First-principles data

C10H16O5 [P1], at p = 2 GPa / r2SCAN+D3(BJ) (remark: doubtful: the cell isn't fully relaxed) / V/N: 7.2 A^3/atom